{"compound": "orthorhombic AlGa3N4", "space_group": "Imm2", "method": "GFN1-xTB (tight binding)", "remark": "doubtful: it relaxed to a cell whose proportions differ from the given one's by over 8%", "atomic volume [Å^3/atom]": 13}
{"compound": "SrCaTa2O6", "space_group": "Imm2", "system": "-3.6% biaxial strain in the (001) plane", "method": "PET-OMAD-S (machine-learned potential)", "atomic volume [Å^3/atom]": 12}
{"compound": "cubic Ba2TaTiO6", "space_group": "Fm-3m", "method": "DFT-PBEsol", "atomic volume [Å^3/atom]": 13}
{"compound": "hexagonal zinc silicon nitride", "space_group": "P-6m2", "method": "PBE+D3(BJ)", "atomic volume [Å^3/atom]": 12}